{"formula": "In2Si2O7", "sg": "C2/m", "xc": "GW (G0W0 from PBE)", "calculated band gap Eg [eV]": 4.69}
{"formula": "GeSiO4", "sg": "Cmmm", "case": "-1% (001) biaxial strain", "xc": "mBJ", "mh* (harmonic average over directions) [mₑ]": 1.429}
{"formula": "GaCl2", "sg": "Pnna", "case": "+3% biaxial strain in the (001) plane", "xc": "PET-OMat-S (machine-learned potential)", "energy difference ΔE with respect to the unstrained lattice [meV atom⁻¹]": 1.073, "⟨σ∥⟩ (tension positive) [GPa]": 0.146}
{"formula": "LaGe3", "sg": "Pm-3m", "xc": "r2SCAN", "N(E) within ~0.2 eV of EF [states/eV per atom]": 0.563, "G_VRH [GPa]": 41.14, "VRH-averaged elastic modulus E [GPa]": 103.7, "elastic constant C11 [GPa]": 116.7, "elastic constant C12 [GPa]": 50.14, "elastic constant C44 [GPa]": 47.39}